First-principles data

| Crystal | Symmetry | System | Theory | Remark | Result |
|---|---|---|---|---|---|
| rock-salt PbSe | Fm-3m | +2% biaxial strain in the (111) plane | RPBE | - | strain energy Es 4.948 meV/atom; ⟨σ∥⟩ (tension positive) 1.262 GPa |
| cubic BaZrO3 | Pm-3m | +4.5% biaxial strain in the (001) plane, other dimensions held | AM05 | - | strain energy Es 62.30 meV/atom; ⟨σ∥⟩ (tension positive) 13.49 GPa |
| IrZr2 | I4/mcm | -0.5% biaxial strain in the (001) plane | PET-MAD-S 1.6 (machine-learned potential) | - | strain energy Es 0.918 meV/atom; ⟨σ∥⟩ (tension positive) -1.475 GPa |
| ordered AlAs0.75Sb0.25 | Pmm2 | -2.4% biaxial strain in the (100) plane | GFN1-xTB (tight binding) | - | strain energy Es 9.226 meV/atom; ⟨σ∥⟩ (tension positive) -2.696 GPa |
| SnSi2CGe2 | Imm2 | +2% biaxial strain in the (001) plane, other dimensions held | MACE-MPA-0 (machine-learned potential) | doubtful: it relaxed to a cell whose proportions differ from the given one's by over 8% | strain energy Es 7.093 meV/atom; ⟨σ∥⟩ (tension positive) 2.770 GPa |
| Ni3CoB2 | Fmm2 | +0.75% biaxial strain in the (001) plane | SevenNet-l3i5 (machine-learned potential) | - | strain energy Es 1.324 meV/atom; ⟨σ∥⟩ (tension positive) 3.199 GPa |
| Hf2ZrSSe5 | P3m1 | +1% biaxial strain in the (0001) plane | PBE+D3(BJ) | - | strain energy Es 2.026 meV/atom; ⟨σ∥⟩ (tension positive) 1.385 GPa |
| AlCrTi4N2 | P-6m2 | +0.5% uniaxial strain along [0001] | MACE-MPA-0 (machine-learned potential) | - | strain energy Es 0.249 meV/atom; uniaxial stress (tension positive) 1.236 GPa |
| ordered In0.5Ga0.5As | P3m1 | -0.8% biaxial strain in the (0001) plane | GFN1-xTB (tight binding) | - | strain energy Es 1.052 meV/atom; ⟨σ∥⟩ (tension positive) -0.841 GPa |
| Nb2BiK3O9 | P4mm | +3.6% biaxial strain in the (001) plane | PBE | doubtful | strain energy Es 33.26 meV/atom |
| Si2GeN4 | P2_1/m | +2% uniaxial strain along [100] | PET-OMat-S (machine-learned potential) | - | strain energy Es 3.550 meV/atom; uniaxial stress (tension positive) 5.139 GPa |
| hafnium silicate (HfSiO4) | I4_1/amd | +2.25% shear strain between [100] and [001] | PET-OMat-S (machine-learned potential) | - | strain energy Es 1.920 meV/atom; shear stress 2.457 GPa |
| PdSr2O3 | Immm | +1.2% biaxial strain in the (001) plane | r2SCAN | - | strain energy Es 2.918 meV/atom; ⟨σ∥⟩ (tension positive) 2.727 GPa |
| Ga2InP2As | Imm2 | +2.4% uniaxial strain along [100] | MACE-MPA-0 (machine-learned potential) | - | strain energy Es 3.713 meV/atom; uniaxial stress (tension positive) 2.068 GPa |
| TiO2 | P6222 | -3% biaxial strain in the (11-20) plane | SevenNet-0 (machine-learned potential) | - | strain energy Es 8.223 meV/atom; ⟨σ∥⟩ (tension positive) -2.231 GPa |
| Co4GeSi3 | R3 | -1% biaxial strain in the (10-10) plane | GFN1-xTB (tight binding) | - | strain energy Es 2.166 meV/atom; ⟨σ∥⟩ (tension positive) -3.003 GPa |